Crystal & Case & Method & Shortest Ru-Ru distance from the antisite atom [Å] & Shortest Ru-Al distance from the antisite atom [Å] & Bader charge of the Ru antisite atom [e] & Hirshfeld magnetic moment of the Ru antisite atom [μB] & Voronoi volume of the Ru antisite atom [Å³] \\
\hline
ruthenium atom replacing aluminum at the Σ3 [1-10](111) symmetric tilt grain boundary in RuAl of CsCl type & lowest-energy configuration, 0.62 nm² per antisite atom & r²SCAN & 2.63 & 3.12 & -0.04 & 0.00 & 15.7 \\